Computed values

compound & symmetry & theory & electron occupation of the 5d subshell per lanthanum atom & lanthanum 5d band centre (filled states only, Fermi level at zero) [eV] & electron occupation of the 4f subshell per lanthanum atom & lanthanum 4f band centre (filled states only, Fermi level at zero) [eV] & electron occupation of the 4d subshell per yttrium atom & yttrium 4d band centre (filled states only, Fermi level at zero) [eV] \\
\hline
Al$_{2}$La$_{2}$Y & P4/mbm & DFT (r2SCAN) & 2.2 & -1.08 & 0.1 & -0.66 & 1.7 & -1.02 \\